Calculated properties

SrCaSn in P31m, neutral Sn vacancy (next to 6 Ca and 3 Sr), 27-atom cell, from the pure elements; TM (remark: doubtful: it includes the strain energy of another functional's geometry); ΔE_f: 3.35 eV
orthorhombic MgPtPdAg in Pmmm, no. 47, neutral antisite magnesium on the palladium sublattice (MgPd), 32-site supercell, all Δμ = 0 relative to the elemental phases; MACE-MPA-0 (machine-learned potential); ΔE_f: -0.32 eV